Computed values

At the DFT-r2SCAN level, TbMn2 [Cmcm] (remark: 4f moments left out) shows a log moment slope with log volume of 0.72 and a hydrostatic bulk modulus of 53.6 GPa.

At the DFT-r2SCAN level, Y6FeAs2 [Pmc2_1] shows a log moment slope with log volume of 0.92 and a hydrostatic bulk modulus of 63.2 GPa.

At the DFT-r2SCAN level, NiSe [R3m] shows a log moment slope with log volume of 8.99 and a hydrostatic bulk modulus of 74.1 GPa.

At the DFT-r2SCAN level, HfCrP [P-62m] shows a log moment slope with log volume of 1.61 and a hydrostatic bulk modulus of 168 GPa.

According to DFT-r2SCAN, Zr5Fe2Pt [I4/mcm] has a log moment slope with log volume of 2.32 and a hydrostatic bulk modulus of 119 GPa.

According to DFT-r2SCAN, Ti6PdGe2 [P-62m] has a log moment slope with log volume of 3.86 and a hydrostatic bulk modulus of 132 GPa.

According to DFT-r2SCAN, La6PdSn2 [P-62m] has a log moment slope with log volume of 2.17 and a hydrostatic bulk modulus of 45.5 GPa.

At the r2SCAN+U level, Sr2MnCrO6 [P4/mmm] shows a log moment slope with log volume of 0.63 and a hydrostatic bulk modulus of 187 GPa.

At the DFT-r2SCAN level, Y12Co6Sn [Im-3] shows a log moment slope with log volume of 2.88 and a hydrostatic bulk modulus of 54.3 GPa.

At the DFT-r2SCAN level, Zr2Ni9Al [P4/mmm] shows a log moment slope with log volume of 1.64 and a hydrostatic bulk modulus of 191 GPa.

At the DFT-r2SCAN level, Cr6CN2 [P-31m] shows a log moment slope with log volume of 2.05 and a hydrostatic bulk modulus of 170 GPa.

According to DFT-r2SCAN, Hf2MnSi2 [P4/mbm] has a log moment slope with log volume of 1.43 and a hydrostatic bulk modulus of 138 GPa.

At the DFT-r2SCAN level, La2CoIr3As4 [P-4m2] shows a log moment slope with log volume of 1.39 and a hydrostatic bulk modulus of 145 GPa.

According to DFT-r2SCAN, YScNi10 [Pmmm] has a log moment slope with log volume of 1.39 and a hydrostatic bulk modulus of 170 GPa.

According to DFT-r2SCAN, Mg2VPd9 [P4/mmm] has a log moment slope with log volume of 1.90 and a hydrostatic bulk modulus of 155 GPa.

According to DFT-r2SCAN, Ta6Mo5Co [Immm] has a log moment slope with log volume of 2.78 and a hydrostatic bulk modulus of 232 GPa.